* (100) Al$_{2}$GaV$_{5}$ surface (space group I4/mmm), 5.5 Å thick: r2SCAN+SOC electron work function 4.55 eV
* (100) Ta$_{5}$Ti$_{2}$ surface (space group I4/mmm), 4.9 Å thick: GGA-PBEsol electron work function 3.70 eV